Computed values

1. ZrCd [P4/nmm], Cd_Zr (q = 0) center, 36-atom cell, Cd-rich: MACE-MPA-0 (machine-learned potential) formation energy 0.1 eV
2. HfIrGa5 [P4/mmm], Hf_i (q = 0) center, 28-atom cell, from the pure elements: SevenNet-0 (machine-learned potential) (remark: doubtful: it relaxed to a cell whose proportions differ from the given one's by over 8%) formation energy -0.5 eV